Computed values

CdCu₂S₂Se₂V (Fmm2) by r²SCAN (remark: without LO-TO splitting) => highest optical phonon frequency at Γ 396 cm^-1
AgBSe₂ (Cc) by GGA-PBEsol => isotropic aggregate VS 1.500 km/s, Debye characteristic temperature from elastic data 177.6 K